{"formula": "regular Si atom (as a self-trapping site) near the interface of amorphous HfO2 on amorphous SiO2", "case": "at a depth of 2.2 Å in amorphous SiO2 from interface 1, 4-fold coordinated by O", "xc": "HSE06 hybrid DFT", "remark": "one site in one model; this method missed its lab check; includes rebonding", "ΔQ (0/-2) [amu^½ Å]": 14.7}
{"formula": "Mo at the coincidence interface of Cu(111) with Ru(0001)", "case": "one solute atom per 0.72 nm², matched at 13:12 surface cells, rotated by 16.1°, Ru strained by -2.7% and -2.7%", "xc": "r2SCAN meta-GGA", "remark": "this method missed its lab check; an idealized interface, with no sites tried inside the Ru; the conductor would break within itself first", "Δ(2γ_int) per solute atom in the Rice-Wang model, solute on the Ru fracture surface (negative = embrittling) [eV]": 0.57, "ΔW_sep per unit area, solute staying with the Ru slab on separation [J/m²]": 0.13}
{"formula": "hexagonal La2O3", "sg": "P-3m1", "case": "Cr on La's site, net spin 2 μB at charge +1 and 3 μB at charge 0", "xc": "HISS", "remark": "the host also self-traps holes; such barriers missed their lab check, and real ones can be far lower", "hole capture barrier Eb (classical, CCD, initial charge state q = 0) [eV]": 0.26, "Marcus barrier for hole capture in charge state 0 [eV]": 0.21}
{"formula": "amorphous In-Ga-Zn oxide (In:Ga:Zn = 2:3:1)", "case": "O atom (bonded to 2 Ga and 2 Zn; to 1 In, 2 Ga and 1 Zn without the defect; 1.84 Å from the defect) at an O vacancy with one H 3.9 Å away (charge -1; as H on metal; the missing O was bonded to 1 In, 2 Ga and 1 Zn; the metals nearest to the vacant site are Zn at 1.5 Å, Ga at 1.8 Å, Ga at 2.1 Å, Zn at 2.6 Å and In at 3.6 Å)", "xc": "HSE06 on r²SCAN geometries", "remark": "such values missed their lab check; a learned potential made the glass; metals trap two of the electrons, and in HSE06 such forms are almost never as stable as charge +1", "C_Q(¹⁷O) [MHz]": 2.80}
{"formula": "zb-ZnO:Na,Al with Na on 8.33% and Al on 8.33% of cation sites", "case": "unstressed, disorder represented by a single Zn40Na4Al4O48 quasirandom cell", "xc": "r²SCAN+rVV10", "effective number of nearest neighbors of O": 3.7, "average length of bonds to O [Å]": 1.945}
{"formula": "F-terminated m-HfO2(-111) (18.3 F nm⁻²)", "case": "O atom (bonded to C and Si; one of 2 alike) of intact adsorbed Si(OEt)4, areal coverage of 0.76 per square nanometer", "xc": "HSE06 ΔSCF on r²SCAN+rVV10 geometries", "remark": "its lab check passed, but had no case like this; the surface is metastable, as it has a lower form; a bond of the surface opens", "O 1s core-level binding energy (CLBE, from the surface's pre-adsorption vacuum level, aligned to one measured peak) [eV]": 539.21, "O 1s core-level shift with respect to the substrate line [eV]": 1.27}
{"formula": "Sr/Hf co-doped rocksalt AlN with 8.33% Sr and 8.33% Hf on the cation sites", "case": "unstressed, disorder represented by a single Al40Sr4Hf4N48 quasirandom cell", "xc": "r²SCAN+rVV10", "remark": "not checked against measurements", "a-axis lattice parameter [Å]": 4.234}
{"formula": "V_As–S complex near the Al2O3/cation-terminated In0.5Ga0.5As(001) interface", "case": "2.0 Å below interface 1 on the In0.5Ga0.5As side, top Al2O3/cation-terminated In0.5Ga0.5As(001) interface", "xc": "HISS", "remark": "one site in one model; includes a wider rearrangement of the stack; not checked against measurements", "passivation reaction energy (negative if exothermic) exchanging atoms with orthorhombic S8 (Fermi level at mid-gap of In0.5Ga0.5As) [eV]": -2.57, "passivation reaction energy (negative if exothermic) from H2S, releasing H2 (Fermi level at mid-gap of In0.5Ga0.5As) [eV]": -2.07}
{"formula": "Ir(111) with one fcc-bound O atom per four top-layer Ir atoms (2×2 periodicity)", "case": "O atom (in C3CoNO4; bonded to N) of reacted Co(CO)3(NO) (split into C2CoNO3 (on Ir) and CO (on Ir and O)), areal coverage of 0.98 per square nanometer", "xc": "r²SCAN ΔSCF on r²SCAN+rVV10 geometries", "remark": "its lab check passed, but had no case like this; other products may be lower", "binding energy of the O 1s photoemission line (zero at the Fermi level, calibrated using one measured line) [eV]": 531.01}
{"formula": "amorphous In-Ga oxide (In:Ga = 2:1)", "case": "In atom (neighbours O at 2.03, 2.04, 2.11, 2.16 and 2.19 Å; nearest metal In at 3.13 Å), defect-free, quenched sample 4", "xc": "r²SCAN ΔSCF", "remark": "not checked against measurements; a learned potential made the glass", "In 3d core-level shift (CLS) from the mean In binding energy in the pristine film [eV]": -0.43}
{"formula": "amorphous Si2N2O with 1.7 NH2, 3.4 OH and 3.4 NH per nm²", "case": "etch step (*N)(*O)2Si(OH) + H2O(g) → (*N)(*O)Si(OH)2 + *OH (H2O breaking the Si-O back bond), at the Si that starts bonded to O at 1.62, O at 1.63, O at 1.63 and N at 1.71 Å, whose 1.63 Å bond breaks, 1.18 nm² cell", "xc": "r²SCAN+rVV10", "remark": "one patch of a glass that a learned potential made; one site of one small amorphous model; the surface is metastable, as it has a lower form", "energy of the highest occupied state of the initial slab, referenced to vacuum [eV]": -5.75, "position of the slab's lowest empty level prior to reaction, with the vacuum level set to zero [eV]": -1.30}
{"formula": "F/Mo(110) at a coverage of 4.8 atoms/nm²", "case": "recoil ejection of MoF2 from the surface, kick along the outward normal to the group MoF2 as a whole with ligands that it shared with its neighbours, which has 10 Mo-Mo and 4 F-Mo bonds to the surface and whose Mo lies 1.37 Å below the highest atom, 0.84 nm² cell at 0 K", "xc": "r²SCAN molecular dynamics", "remark": "this method missed its lab check on differences between elements' cohesive energies; the threshold for a recoil of one of its atoms alone could be quite different", "threshold recoil energy [eV]": 9.52, "recoil threshold energy normalised by the frozen-atom removal energy": 0.89}
{"formula": "H/Ge(111) (1 ML, on-top sites)", "case": "ordered monolayer of the alkyne C20H38 (Ge-H* + R-C≡CH → Ge-CH=CHR*, R = octadecyl), areal density 4.81 nm⁻², 2-molecule supercell", "xc": "BEEF-vdW on rev-vdW-DF2 geometries", "remark": "this kind of calculation missed its lab check; such changes were mostly too negative", "work function change upon coating (vacuum level shift, no band bending) [eV]": -1.09}
{"formula": "hydroxyl-covered α-Al2O3(0001) surface bearing 15.3 bridging OH groups nm⁻²", "case": "reaction O-H* + FeCp2 → O-Fe(C5H5)* + CpH (first ligand exchange), A = 1.37 nm² per surface cell", "xc": "transition-state theory on r²SCAN+rVV10", "remark": "this method missed its lab check on barriers; a spin crossing wasn't calculated; its electronic state is in doubt", "log10 of the rate constant in s⁻¹ from the adsorbed state at 100 °C": -31.7, "log10 of the rate constant in s⁻¹ from the adsorbed state at 200 °C": -21.9, "log10 of the rate constant in s⁻¹ from the adsorbed state at 300 °C": -15.5, "log10 of the rate constant in s⁻¹ from the adsorbed state at 400 °C": -11.1}
{"formula": "TaN", "sg": "P-62m", "case": "Li migration by the vacancy mechanism, on Ta's site, paired with a vacancy of Ta", "xc": "RPBE on r²SCAN geometries", "remark": "not checked against measurements; may not be converged with the cell's size; a structure wasn't relaxed in its final electronic state", "impurity–vacancy binding energy (positive if attractive) [eV]": -0.48}
{"formula": "amorphous ternary oxide containing indium and zinc in a mole ratio of 1 to 2", "case": "O atom (bonded to 2 In and 3 Zn at 1.97 to 2.53 Å), defect-free, melt-quenched sample 7", "xc": "r²SCAN with semicore states", "remark": "such values missed their lab check; a learned potential made the glass", "C_Q(¹⁷O) [MHz]": -2.41}
{"formula": "RhSi", "sg": "#62", "case": "free-standing 0.94 nm diameter [100] nanowire, 28-atom Rh14Si14 repeat unit", "xc": "RPBE on rescaled r²SCAN geometries", "remark": "partly reconstructed from the ideal cut", "DOS at EF [states/(eV atom)]": 0.461}
{"formula": "GeSe2 (amorphous)", "case": "one H2O molecule, TS geometry at one supercell's bottleneck, centred 2.05 Å from the nearest atom of the empty host, with a closest H–Se contact of 2.26 Å", "xc": "r²SCAN+rVV10", "remark": "a learned potential made the glass; a lower path may be missing", "highest harmonic normal-mode frequency of the gas species with the glass network fixed [1/cm]": 3640, "2nd highest harmonic frequency of the guest (host atoms fixed) [1/cm]": 3570, "3rd highest harmonic frequency of the guest (host atoms fixed) [1/cm]": 1600, "4th highest harmonic frequency of the guest (host atoms fixed) [1/cm]": 460, "5th highest harmonic frequency of the guest (host atoms fixed) [1/cm]": 360, "6th highest harmonic frequency of the guest (host atoms fixed) [1/cm]": 300}
{"formula": "loss of one Cl atom from adsorbed HfH(NH)Cl to the Hf/N-terminated HfN(100) surface, leaving HfH(NH)* and Cl*", "xc": "harmonic transition-state theory on r²SCAN+rVV10//rev-vdW-DF2", "remark": "the same calculation in rev-vdW-DF2 missed its lab check on barriers", "200 °C forward rate constant, log10(k/s⁻¹)": 2.6, "300 °C forward rate constant, log10(k/s⁻¹)": 4.4, "400 °C forward rate constant, log10(k/s⁻¹)": 5.7, "log10 of the backward rate constant in site⁻¹ s⁻¹ at 300 °C and unit coverages": 7.8}
{"formula": "an extra F atom in amorphous Ti42C17N41", "case": "in one cell, at the highest saddle of the easiest endless path, with nearby atoms Ti 2.05, Ti 2.13, Ti 2.28, Ti 2.36 Å away, without zero-point energy", "xc": "RPBE on rescaled r²SCAN geometries", "remark": "not checked against measurements; the glass itself settled at a site, which makes this unsure; a most stable site has a host atom moved to another place, and a lower one may have been missed; for H in metallic glasses such barriers are mostly above the measured ones; a learned potential made the glass", "activation energy for diffusion Qd [eV]": 2.29}
{"formula": "pseudomorphic Al0.25Ga0.75N on GaN(0001)", "case": "Ga atom (bonded to 3 N at 1.95 to 2.00 Å; 1.9 Å from the defect's centre; 6.3 Å into the GaN from the interface at the Ga face (0001) of GaN) at an N vacancy (charge 0; spin moment 1 μB; 6.2 Å into the GaN from the interface at the N face (000-1) of GaN) in a stack", "xc": "PBEsol ΔSCF on HSE06 geometries", "remark": "atoms' shifts narrowly missed their lab check; one small model of the interface; the alloy is an ordered stand-in; the mean of any spin-split line", "ΔBE(Ga 2p) vs. the interior average of defect-free GaN [eV]": -0.23}
{"formula": "rhodium (100) surface, bare before adsorption, with 13.9 × 10¹⁴ N atoms/cm² adsorbed", "case": "surface area of 1.15 nm² per cell", "xc": "r²SCAN+rVV10", "remark": "a rebuilt layer, which a real surface needn't reach; its electronic state is in doubt; r2SCAN+rVV10's magnetism here may be an artefact; this method missed its lab check on level shifts", "vacuum level relative to the Fermi level [eV]": 5.50, "modification-induced work function change, ΔΦ [eV]": 0.29}
{"formula": "V2N", "sg": "P-31m", "case": "Cd migration by the interstitial mechanism", "xc": "r2SCAN meta-GGA", "remark": "not checked against measurements", "Em in the (001) plane [eV]": 1.92, "3D migration barrier [eV]": 2.79, "formation energy of the highest transition state for Cd migration, referenced to bulk Cd [eV]": 9.47}
{"formula": "amorphous ternary oxide containing gallium and zinc in a mole ratio of 5 to 1", "case": "O atom (bonded to 1 Ga and 2 Zn; 3.18 Å from the defect) at an O vacancy (charge +2; the missing O was bonded to 3 Ga; nearest metals Ga at 2.3 Å, Ga at 2.3 Å, Ga at 2.9 Å, Ga at 3.0 Å and Zn at 3.3 Å)", "xc": "r2SCAN meta-GGA", "remark": "not checked against measurements; a learned potential made the glass; includes a lasting rearrangement of the glass; without the cell's charged background, about 0.2 eV higher per unit of positive charge; with the core hole its sign may differ", "initial-state O 1s core-level binding energy shift relative to the O average in the defect-free film [eV]": -0.45, "initial-state ΔBE(O 1s) vs. the same atom without the defect [eV]": 0.08}
{"formula": "OZn", "case": "copper–lithium complex (Cu_Zn–Li_i), charge +1, spin 1/2, about C1 symmetry, nucleus: O with 1 Cu at 1.96 Å and 3 Zn at 2.00 to 2.02 Å, 1.96 Å from the atom with the most spin", "xc": "PBEsol on HSE06 geometries", "a_iso(¹⁷O) [MHz]": -29.0, "¹⁷O anisotropic HFCC A_aniso (A∥ = A_iso + 2A_aniso) [MHz]": -18.4, "¹⁷O NQCC [MHz]": -2.45, "Voronoi atomic spin population ρ [electrons]": 0.112}
{"formula": "a-InGaZnO4 with 6.9 surface OH sites per nm²", "case": "band of the Si-O stretch of O bonded to Ga and Si (mixed with the Ga-O stretch of O bonded to Ga and Si; one mode per cell) at the reacting site after the step O-H* + SiH3(NiPr2) → O-SiH3* + HNiPr2, in-plane cell area of 1.2 nm²", "xc": "r²SCAN+rVV10", "remark": "not checked against measurements; one small patch, and a learned potential made the glass; the product may have lower forms", "surface-normal component of the infrared intensity per cell [km/mol]": 26}
{"formula": "a-InGaZnO (In:Ga:Zn = 2:1:2)", "case": "O atom (neighbours Zn at 1.91 Å (which has 4 O), Ga at 1.94 Å (5 O), Ga at 1.97 Å (5 O), Zn at 2.25 Å (5 O)), defect-free, melt-quenched sample 6", "xc": "r2SCAN meta-GGA", "remark": "not checked against measurements; a learned potential made the glass", "initial-state O 1s core-level binding energy shift relative to the O average in the defect-free film [eV]": -0.40}
{"formula": "alpha-quartz O2Si", "case": "magnesium–copper complex (Mg_Si–Cu_i), charge +2, spin 3/2, about C1 symmetry, nucleus: O with 1 Si at 1.62 Å, 1 Mg at 1.91 Å and 1 Cu at 1.92 Å, 3.24 Å from the atom with the most spin", "xc": "r²SCAN on HSE06 geometries", "remark": "the sign means little, as η is near 1", "¹⁷O NQCC [MHz]": -4.32}
{"formula": "TiSi", "sg": "Pnma", "case": "Al on Ti's site, rich limits set by the pure elements or spontaneous vacancies, ignoring other compounds", "xc": "RPBE on r²SCAN geometries", "remark": "not checked against measurements", "defect formation energy of dissolved Al, Ti-rich chemical potentials, bulk Al reference [eV]": 2.67, "defect formation energy of dissolved Al, Si-rich chemical potentials, bulk Al reference [eV]": 1.19}
{"formula": "aqueous Si–Ge hydrolysis (cluster: SiH3-GeH3, model for: SiGe, reagent: H2O, assisting species: H3PO4)", "case": "adduct-free direct pathway, 1 M etchant, 3 added explicit waters", "xc": "ωB97M-V/SMD//B3LYP-D4", "remark": "this method missed its lab check; ωB97M-V's barriers for Ge and SiGe are far above those from measured etch rates", "ΔG‡ at 25 °C (maximum rise in G from the reactants or any prior minimum) [kJ/mol]": 120.1, "log₁₀(k_TST/s⁻¹) per bond (25 °C, [etchant] = 1 M)": -8.2, "log_10 of the second-order transition-state theory rate constant per bond in M⁻¹ s⁻¹ (25 °C, dilute limit)": -8.2}
{"formula": "O interstitial near the amorphous Al2O3/amorphous In3GaZn2O8 interface", "case": "2.2 Å deep in amorphous Al2O3 measured from interface 1, +2 state with 1 Al, 1 In and 1 O neighbours, -2 state with 2 Al and 1 In neighbours", "xc": "HSE06 hybrid DFT", "remark": "one site in one model", "net spin polarization N↑ − N↓ in charge state -1 [μ_B]": 1, "shortest bond distance from the O atom, to a neighbouring Al, charge state -1 [Å]": 1.753, "intrinsic atomic orbital charge, O atom, q = -1 [e]": -0.80, "largest Hirshfeld atomic magnetic moment, on O, in charge state -1 [μ_B]": 0.68}
{"formula": "a-InGaZnO (In:Ga:Zn = 10:1:1)", "case": "In atom (bonded to 5 O; to 6 O without the defect; 2.86 Å from the defect) at an O vacancy (charge 0; the missing O was bonded to 3 In and 1 Ga; nearest metals Ga at 1.7 Å, In at 1.9 Å, In at 2.4 Å, In at 2.9 Å and In at 3.5 Å)", "xc": "LAK on r²SCAN geometries", "remark": "such values missed their lab check, which had only other elements; a learned potential made the glass", "indium-115 quadrupolar coupling C_Q [MHz]": 277}